Simulation summary

amorphous InGaZnO₄ with a low mass density of 4.75 g cm⁻³, O atom (bonded to 2 In and 1 Ga; to 3 In and 1 Ga without the defect; 3.24 Å from the defect) at an O vacancy holding one H (charge -1; as H on metal; the missing O was bonded to 2 In, 1 Ga and 1 Zn; nearest metals Zn at 2.1 Å, Ga at 2.2 Å, In at 2.6 Å, Ga at 3.2 Å and In at 3.2 Å) by r2SCAN (remark: not checked against measurements; a learned potential made the glass; it may ionize in a larger cell; metals trap two of the electrons, and in HSE06 such forms are almost never as stable as charge +1; includes a lasting rearrangement of the glass; without the cell's charged background, about 0.2 eV higher per unit of positive charge; with the core hole its sign may differ) => initial-state ΔBE(O 1s) vs. the O mean in the defect-free film -0.26 eV, defect-induced initial-state shift in the O 1s binding energy of the same atom -0.01 eV